[hybrid DFT (HSE06)] monoclinic Sc6SiTe5 (space group C2/m): calculated band gap = 0.00 eV
[r2SCAN+U shifted to the HSE06 gap] orthorhombic Co2F2O3Te (space group Pnma): refractive index at 589 nm (along a) = 1.96, refractive index at 589 nm (along b) = 1.98, refractive index at 589 nm (along c) = 1.88
[DFT (r2SCAN)] orthorhombic AuSc2 (space group Pnma): states at Fermi level with spin-orbit coupling = 0.51 per eV per atom
[r2SCAN+rVV10] rhombohedral GaSeSn (space group R-3m): states at the Fermi level per eV per atom of its element (Ga 4s) = 0.16, states at the Fermi level per eV per atom of its element (Ga 4p) = 0.082, states at the Fermi level per eV per atom of its element (Sn 5s) = 0.029, states at the Fermi level per eV per atom of its element (Sn 5p) = 0.14, states at the Fermi level per eV per atom of its element (Se 4p) = 0.14
[DFT (r2SCAN)] Sr2MgRhZn6 (space group R-3m): plasma frequency = 2.65 eV, rms Fermi velocity = 3.29 ×10⁵ m/s, resistivity times mean free path = 25.1 ×10⁻¹⁶ Ω m², lowest plasma frequency = 2.10 eV, highest plasma frequency = 2.89 eV, resistivity times mean free path along best axis = 21.9 ×10⁻¹⁶ Ω m²
[r2SCAN+U] Cs2FeO4 (space group Pnma): calculated least direct gap = 2.15 eV
[r2SCAN+rVV10] TlSn2Br6 (space group C2/m): calculated band gap with spin-orbit coupling = 0.00 eV
[r2SCAN + spin-orbit coupling] rhombohedral HfO3Sr (space group R-3c): valence spin splitting = 0.00 meV, valence spin splitting coefficient α = 0.00 eV Å, conduction split off energy = 0.26 eV, conduction spin splitting = 0.00 meV, conduction spin splitting coefficient α = 0.00 eV Å
[DFT (r2SCAN)] ScPtSi3 (space group P2/m): interband ε2 (3 eV) = 17, interband ε2 (5 eV) = 11
[GW (G₀W₀@r2SCAN)] RbY(SeO3)Cl2 (space group P-1): calculated least direct gap = 7.88 eV, quasiparticle weight at valence top = 0.80, quasiparticle weight at conduction bottom = 0.83, calculated band gap with spin-orbit coupling = 7.78 eV, calculated least direct gap with spin-orbit coupling = 7.87 eV
[DFT (r2SCAN)] La2RhIrP2O2 (space group P-4m2): nearest neighbours (Ir–P) = 2.36 Å, nearest neighbours (La–O) = 2.36 Å, nearest neighbours (Rh–P) = 2.36 Å
[DFT (r2SCAN)] orthorhombic NiSc2Y (space group Cmcm): density = 4.35 g/cm³
[r2SCAN+rVV10] vendidaite (Al2(SO4)(OH)3Cl·6H2O): nearest neighbours (H–O) = 0.96 Å, nearest neighbours (S–O) = 1.48 Å, nearest neighbours (Al–O) = 1.85 Å, nearest neighbours (H–Cl) = 2.04 Å
[DFT (r2SCAN)] tetragonal Li3NbO4 (space group I4/mmm): electron mass (in the ab plane) = 0.36 m_e, electron mass (along c) = 38 m_e
[r2SCAN+U shifted to the HSE06 gap] cubic Ca2CrNbO6 (space group Fm-3m): onset of direct absorption at 10 per μm = 4.34 eV, direct absorption at 589 nm = 0.00 per μm, efficiency of an ideal solar cell 0.5 μm thick by direct absorption = 0.1 %
[DFT (r2SCAN)] tetragonal CaHfPt2 (space group P4/mmm): plasma frequency = 5.45 eV, rms Fermi velocity = 6.65 ×10⁵ m/s, resistivity times mean free path = 12.0 ×10⁻¹⁶ Ω m², lowest plasma frequency = 4.95 eV, highest plasma frequency = 5.68 eV, resistivity times mean free path along best axis = 11.8 ×10⁻¹⁶ Ω m²